We ran r²SCAN+rVV10 on an S atom (in C2H5S; bonded to C, and to 2 Cu of the surface) of the adsorbed product of the step EtSH → SEt* + H* (EtSH dissociates at a bond to H) on adsorbate-free Cu(111) (1.14 nm⁻² coverage) (remark: the product may have lower forms) and found that its bond length S-C is 1.86 Å, its shortest bond length S-Cu (to the surface) is 2.24 Å, its longest bond length S-Cu (to the surface) is 2.25 Å and its height above the adsorbate-free surface's top heavy atom is 1.9 Å.
We ran transition-state theory with Eckart tunneling on ωB97M-V//ωB97X-D3(BJ) on the gas-phase ligand exchange Pt(acac)2 + AlCl3 → Pt(acac)Cl + Al(acac)Cl2 (acac: acetylacetonate) (remark: not checked against measurements; the pair may be trapped as a complex) and found that its log10 of the reaction probability per collision (100 °C, high-pressure limit) is -7.4, its log10 of the reaction probability per collision (200 °C, high-pressure limit) is -7.0, its log10 of the reaction probability per collision (300 °C, high-pressure limit) is -6.8 and its log10 of the reaction probability per collision (400 °C, high-pressure limit) is -6.6.
When C at the N position complexed with a N-site vacancy in w-aluminum nitride (charge 0, atom: N with 4 Al at 1.88 to 1.91 Å, 3.1 Å from the defect) is calculated with r²SCAN ΔSCF (remark: such values missed their lab check), the core-level N 1s binding-energy shift (relative to the perfect crystal) is 0.12 eV, the initial-state part of the N 1s shift (relative to the perfect crystal) is 0.23 eV and the final-state (screening) part of the N 1s shift (relative to the perfect crystal) is -0.11 eV.
We ran RPBE + transition-state theory with a kT/h prefactor on a Si dangling bond (backed by two O and one Si) near the interface of SiO2 on Si0.75Ge0.25(110) strained to Si (1.4 Å into the amorphous SiO2 from interface 1, total charge 0, reaction: Si• + H2O → Si-OH + H) (remark: one path at one site in one model; the released atom ends up bonded, not free; an end point may not be fully relaxed; more than one step, with one saddle converged; not checked against measurements) and found that its log10 of the zero-point-corrected reverse rate per second (at 125 °C) is 1.1 and its log10 of the zero-point-corrected reverse rate per second (at 400 °C) is 6.1.
When Rh in Fm-3m (under a constant hydrostatic pressure of 4 GPa, in tension along [100], other stresses relaxed, stress and strain counted from the hydrostatic state) is calculated with PBEsol (remark: past the first instability in r2SCAN), the true tensile stress (at 12.5% tensile strain) is 33.9 GPa, the true tensile stress (at 15% tensile strain) is 36.4 GPa, the true tensile stress (at 17.5% tensile strain) is 38.2 GPa, the true tensile stress (at 20% tensile strain) is 39.5 GPa, the true tensile stress (at 22.5% tensile strain) is 40.8 GPa and the true tensile stress (at 25% tensile strain) is 42.0 GPa.
We ran HSE06 (partly with r²SCAN force constants) + T-matrix and Boltzmann transport on Te at the C position in 4H-silicon carbide (4H structure, k site of the C sublattice, charge state 0, n_def = 1e20 cm⁻³, isotropic average) (remark: the same calculation in r2SCAN missed its lab check; from a small supercell, whose images affect the defect strongly) and found that its lattice thermal conductivity at 300 K (free paths limited by boundaries to 20 nm) is 23.8 W/(m K), its lattice thermal conductivity at 300 K (free paths limited by boundaries to 100 nm) is 47.0 W/(m K) and its lattice thermal conductivity at 300 K (free paths limited by boundaries to 1000 nm) is 72.3 W/(m K).
We ran r²SCAN-D4//PBE0-D3(BJ) on the gas-phase reaction SiMe3(OH) → SiMe2(OH) + Me and found that its bond dissociation enthalpy at 298 K is 360.0 kJ/mol.
When CH2NCH* dissociation to CH2NC* + H* over ε-TaN(10-11) with N termination is calculated with rev-vdW-DF2 (remark: the barrier may be too low, as DFT didn't follow the whole path), the C-H distance in the transition state (breaking bond) is 1.75 Å, the magnitude of the transition state's imaginary frequency (rigid slab) is 554 cm-1, the net Bader charge on the adsorbate in the transition state is -1.53 e and the zero-point correction to the forward barrier is -0.14 eV.
When the elementary step SiH2Cl2* → SiHCl2* + H* at the Ni/Si-terminated (111) surface of NiSi is calculated with r²SCAN+rVV10//rev-vdW-DF2 (remark: the same calculation in rev-vdW-DF2 missed its lab check), the activation barrier from the adsorbed reactant is 0.16 eV and the energy of the transition state relative to the gas-phase reactant is -0.26 eV.
We ran LAK on r²SCAN geometries on an O atom (bonded to 3 In; 2.54 Å from the defect) at interstitial H (charge -1; as H on metal; nearest metals Ga at 1.8 Å, In at 2.0 Å, In at 2.7 Å, In at 3.0 Å and Ga at 3.0 Å) in amorphous indium gallium zinc oxide with an atomic ratio of In:Ga:Zn = 2:2:1 (remark: such values missed their lab check; a learned potential made the glass; usually not the lowest form at this charge; the sign means little, as η is near 1) and found that its quadrupole coupling C_Q of ¹⁷O is -3.88 MHz.
We ran r²SCAN+rVV10 on an unsupported 8-cation-layer (101) slab cleaved from ferroelectric o-ZrO2 (Pca21) (polarization along c, H2O adsorbed on both sides, 4 per side per 37 Å² surface cell) (remark: the same calculation in HSE06 missed its lab check; it may have no barrier to the lower form; some molecules are loosely bound and turn easily; sensitive to the arrangement of H; only metastable; the k-mesh can miss a band edge) and found that its ionisation energy (from the bulk band edge, polarization's positive face) is 4.62 eV and its ionisation energy (from the bulk band edge, polarization's negative face) is 7.52 eV.
When the product complex of the gas-phase silylation Ni(acac)2 + SiH4 → Ni(SiH3)(acac) + Hacac (triplet; Hacac: acetylacetone (enol), acac: acetylacetonate) is calculated with PW6B95-D3(BJ)//ωB97X-D3(BJ) (remark: not checked against measurements; a ground state's spin is unsure), the enthalpy at 298 K relative to the separated reactants is 84.4 kJ/mol.
When Ti at the Hf position in HfZrO4 (HZO) in Pc, no. 7 (polar orthorhombic phase, Hf and Zr in alternate (001) planes, charge +1, spin 1/2, about C1 symmetry, nucleus: O with 1 Hf at 2.13 Å, 1 Ti at 2.14 Å, 1 O at 2.29 Å and 1 Zr at 2.29 Å, with the most spin) is calculated with DD-PBE0 on HSE06 geometries (remark: a lower, rearranged state exists), the isotropic ¹⁷O hyperfine coupling a is -53.7 MHz, the axial ¹⁷O hyperfine coupling b (A∥ = a + 2b) is -91.8 MHz, the quadrupole coupling eQVzz/h of ¹⁷O is -9.04 MHz and the net spin on the atom (in its Voronoi cell) is 0.588 electrons.
When a Si-site vacancy complexed with H at an interstitial site in zinc-blende SiGe (an ordered alloy, charge -2, spin 1/2, about Cs symmetry, nucleus: Si with 4 Ge at 2.40 Å, 6.19 Å from the atom with the most spin, mean of 2 alike) is calculated with DD-PBE0 on HSE06 geometries (remark: the isotropic part lacks core polarization), the isotropic ²⁹Si hyperfine coupling a is -7.38 MHz and the axial ²⁹Si hyperfine coupling b (A∥ = a + 2b) is -0.97 MHz.
We ran optB88-vdW//rev-vdW-DF2 on the reaction 2 Ru(acac)3(g) + 15 H2(g) + 3 SiH4(g) → Ru2Si3(s) + 15 C2H4(g) + 12 H2O(g) (acac: acetylacetonate) (remark: this method missed its lab check, putting depositions too far uphill) and found that its electronic reaction energy is -1.21 eV, its reaction free energy with each gas at 1 bar (200 °C) is -6.22 eV, its reaction free energy with each gas at 1 bar (300 °C) is -7.74 eV and its reaction free energy with each gas at 1 bar (400 °C) is -9.18 eV.
When an O atom (bonded to 1 In, 1 Ga and 1 Zn; 3.40 Å from the defect) at an O vacancy holding one H (charge -1; as H on metal; the missing O was bonded to 2 In and 1 Zn; nearest metals In at 1.6 Å, In at 1.8 Å, Zn at 2.2 Å, Zn at 2.6 Å and In at 3.4 Å) in a-InGaZnO4 (low density, 5.24 g/cc) is calculated with r²SCAN (remark: such values missed their lab check; a learned potential made the glass; metals trap two of the electrons, and in HSE06 such forms are almost never as stable as charge +1), the quadrupole coupling C_Q of ¹⁷O is -4.34 MHz and the field-gradient asymmetry η is 0.76.
We ran RPBE//rev-vdW-DF2 on the reaction CHC(O)CHCO* + O* → CC(O)CHCO* + OH* on the Ru(10-11) surface and found that its activation barrier from the separately adsorbed reactants is 1.62 eV.
We ran scalar-relativistic r²SCAN on a pair of neutral Mo atoms in vacuum (lowest electronic state identified) and found that its energy of the next electron configuration found above the lowest (1.4 Å apart) is 0.59 eV, its energy of the next electron configuration found above the lowest (1.5 Å apart) is 0.67 eV and its energy of the next electron configuration found above the lowest (1.6 Å apart) is 0.81 eV.
We ran r²SCAN on an O atom (bonded to 2 Ga and 1 Zn; 3.17 Å from the defect) at interstitial H (charge +1; as a hydroxyl; nearest metals In at 2.5 Å, Ga at 2.5 Å, In at 2.6 Å, Ga at 3.0 Å and Ga at 3.0 Å) in amorphous indium gallium zinc oxide with an atomic ratio of In:Ga:Zn = 1:2:1 (remark: not checked against measurements; a learned potential made the glass; includes a lasting rearrangement of the glass; without the cell's charged background, about 0.2 eV higher per unit of positive charge; with the core hole its sign may differ) and found that its initial-state O 1s binding-energy shift (relative to its element's mean in the defect-free film) is 0.34 eV and its initial-state O 1s binding-energy shift (relative to the same atom without the defect) is 0.19 eV.
When a surface Ti atom (bonded to 7 Si, and to F of the adsorbate; 0.1 Å above the adsorbate-free surface's top heavy atom) beside intact adsorbed MoF6 on bare C54-TiSi2(001) (coverage 0.64 per nm²) is calculated with RPBE ΔSCF on r²SCAN+rVV10 geometries (remark: its lab check passed, but had no case like this; the thin slab distorts; the surface is metastable, as it has a lower form; partly dissociated, with a bond stretched by over 18%; its calibration, in a metal, may not carry over; at best metastable, as a reacted form is lower; a bond of the surface opens), the core-level Ti 2p3/2 binding energy (from the Fermi level, calibrated to one measured line) is 454.11 eV.
We ran r²SCAN+rVV10 on the polar Pca2₁ phase of HfO2 with 6.25 cat.% Ce ((001) film, ε_xx = ε_yy = 0%, single SQS cell (Hf30Ce2O64)) (remark: not checked against measurements) and found that its mean static permittivity (at fixed strain) is 22.1, its static permittivity normal to the film (at fixed strain) is 22.9, its mean optical permittivity is 4.88, its static permittivity along the long axis a (at fixed strain) is 19.7, its static permittivity along b (at fixed strain) is 23.9 and its static permittivity along the polar axis c (at fixed strain) is 22.9.
When hydrogen interstitial close to the amorphous Al2O3/amorphous In3GaZn2O8 interface (host a-Al2O3, depth from interface 1: 5.8 Å, bonded neighbors: 1 O at q = +1, 2 Al at q = -1) is calculated with HSE06 (remark: one site in one model; its depth differs with its charge), the net spin moment (charge state +1) is 0.00 μB, the length of the H atom's shortest bond, to O (charge state +1) is 1.021 Å and the intrinsic atomic orbital (IAO) charge of the H atom (charge state +1) is 0.37 e.
When gaseous SiBr2I2 (name: dibromodiiodosilane) is calculated with PBE0-D3(BJ)//ωB97X-D3(BJ) (remark: not checked against measurements), the adiabatic ionization energy (the cation is rearranged) is 9.17 eV, the vertical electron affinity is 0.68 eV, the adiabatic electron affinity is 1.72 eV and the anion vertical detachment energy is 2.80 eV.
We ran r²SCAN+rVV10 on a Mo atom (in Cl3MoO; bonded to O and 3 Cl, and to 3 Mo of the surface) of the adsorbed product of the step MoOCl4 → MoOCl3* + Cl* on bare Mo(110) (coverage 0.89 per nm²) (remark: the product may have lower forms) and found that its bond length Mo-O is 1.69 Å, its shortest bond length Mo-Cl is 2.54 Å, its longest bond length Mo-Cl is 2.57 Å, its shortest bond length Mo-Mo (to the surface) is 2.67 Å, its longest bond length Mo-Mo (to the surface) is 2.86 Å and its height above the adsorbate-free surface's top heavy atom is 2.3 Å.